Computed values

V3Mn8Ga in P3m1; r2SCAN; C11: 160 GPa; C12: 7.0 GPa; C13: 31.5 GPa; C33: 223 GPa; C44: 51.6 GPa; C14: 3.2 GPa
Ba6N3I2Cl in P-3m1; r2SCAN+rVV10; calculated minimum vertical band gap in the presence of SOC: 1.21 eV
Rb3In2I5 in C2/m; r2SCAN+rVV10; average QTAIM atomic volume of Rb: 30.3 Å^3; average QTAIM atomic volume of In: 33.9 Å^3; average QTAIM atomic volume of I: 58.7 Å^3
La2Zn5In in Cmcm; r2SCAN; density of electronic states at ε_F: 0.50 per eV per atom
Cs3Ag2NiCl9 in P-3m1; r2SCAN+U+rVV10; number of 3p electrons per chlorine atom in filled states: 5.6; barycentre of the filled part of the Cl 3p band referenced to the Fermi energy: -2.14 eV
La12Ir6Sn in Im-3; r2SCAN; number of 5d electrons per lanthanum atom in filled states: 2.1; barycentre of the filled part of the La 5d band referenced to the Fermi energy: -1.96 eV; number of 4f electrons per lanthanum atom in filled states: 0.2; barycentre of the filled part of the La 4f band referenced to the Fermi energy: -1.81 eV; number of 5d electrons per iridium atom in filled states: 8.0; barycentre of the filled part of the Ir 5d band referenced to the Fermi energy: -2.62 eV
Mn2FeSi in I4/mmm; r2SCAN; site-projected magnetic moment of Fe: 1.67 μB
C4H10Cl2N6O4Zn in P2_1/c; r2SCAN+rVV10 shifted to the HSE06 gap; refractive index n (λ → ∞): 1.68; electronic part of the relative permittivity (ε_el): 2.81; refractive index at a wavelength of 589 nm: 1.70; static electronic birefringence: 0.234; Δn(589 nm): 0.246; Abbe number (ν_d): 45
V3W2Cr4 in P-3m1; r2SCAN; unscreened plasma frequency: 5.63 eV; rms Fermi velocity ⟨v_F²⟩^(1/2): 5.66 ×10⁵ m/s; resistivity–mean free path product (ρλ): 9.25 ×10⁻¹⁶ Ω m²; ω_p,min: 5.30 eV; largest principal plasma frequency: 5.78 eV; resistivity–mean free path product along the best axis: 8.75 ×10⁻¹⁶ Ω m²
La3MnGaS7 in P6_3; r2SCAN; size of the Mn NMR quadrupolar coupling C_Q: 4.04 MHz; position of the highest-frequency peak in the manganese NQR spectrum: 1.21 MHz; V_zz(Ga): -1.19 ×10²¹ V/m²; EFG asymmetry parameter η at the Ga site: 0.00; size of the Ga NMR quadrupolar coupling C_Q: 4.92 MHz; position of the highest-frequency peak in the gallium NQR spectrum: 2.46 MHz
Hf2CoIr in P4/mmm; r2SCAN; normalized volume derivative of the magnetic moment, (V/M)(dM/dV): 1.16; inverse volume compressibility: 183 GPa
Zr6AlP2 in P-62m; r2SCAN; bare Drude plasma energy: 2.31 eV; unscreened plasma energy (minimum over polarisation directions): 1.76 eV; lowest volume plasmon energy E_p: 17.87 eV; Q_LSP (−ε′/ε″) at 633 nm: 0.25; absorptance averaged over the solar spectrum in the opaque limit: 44 %; fraction of daylight transmitted by a 10-nm-thick film: 26 %
NbVMoO6 in C2/c; r2SCAN+U; V_zz(Nb): 3.37 ×10²¹ V/m²; EFG asymmetry parameter η at the Nb site: 0.12; size of the Nb NMR quadrupolar coupling C_Q: 26.1 MHz; position of the highest-frequency peak in the niobium NQR spectrum: 4.34 MHz; V_zz(V): 6.42 ×10²¹ V/m²; EFG asymmetry parameter η at the V site: 0.84
Pd2Pt4Sn in P1; r2SCAN; average QTAIM charge of Pd: -0.02 e; average QTAIM charge of Pt: -0.28 e; average QTAIM charge of Sn: 1.17 e
Cs3Mg2GeBr9 in P-3m1; r2SCAN+rVV10; electron effective mass m*: 0.35 m_e
ScHf2Co in Cmcm; r2SCAN; total DOS at the Fermi energy calculated with SOC: 0.98 per eV per atom; cohesive energy E_c including the spin-orbit interaction: 5.26 eV atom⁻¹
LuRuGa2 in P2_1/m; r2SCAN; optical dielectric constant (real part, 633 nm): 2.2; imaginary permittivity ε″ at 633 nm: 20
Pd5Cu2Au4 in C2/m; r2SCAN; average QTAIM atomic volume of Pd: 15.2 Å^3; average QTAIM atomic volume of Cu: 11.4 Å^3; average QTAIM atomic volume of Au: 17.3 Å^3
Rb2CuCl4·2H2O in P4_2/mnm; r2SCAN shifted to the HSE06 gap; optical absorption edge at 1 μm⁻¹ (direct transitions only): 3.81 eV; calculated E_onset − E_g: 0.38 eV; optical absorption edge at 10 μm⁻¹ (direct transitions only): 3.96 eV; direct-transition absorption coefficient α(589 nm): 0.00 per μm; maximum theoretical PV efficiency for a 0.5-micrometer-thick absorber (direct absorption only): 0.2 %
RbNiRu2O8 in C2/m; HSE06; calculated E_gap: 0.0 eV
Er(HSO4)3 in P2_1/c; r2SCAN; C11: 69.6 GPa; C12: 22.8 GPa; C13: 19.2 GPa; C22: 58.0 GPa; C23: 14.9 GPa; C33: 34.4 GPa
Mn2PdTe6 in P-31m; r2SCAN with spin–orbit coupling; magnetocrystalline anisotropy K: 1.21 MJ/m³; magnetocrystalline anisotropy energy: 0.87 meV per magnetic atom; magnetocrystalline anisotropy field μ₀H_A: 9.3 T; magnetic hardness parameter √(K/(μ₀M_s²)): 3.76; theoretical (BH)_max: 21 kJ/m³; μ₀M_spin: 0.33 T
LiTl2MnCl6 in P-3m1; r2SCAN; ⟨μ_spin(Mn)⟩ including induced moments: 3.99 μB
Cs5ClF4 in C2/m; r2SCAN+rVV10; volume per atom: 29 Å3/atom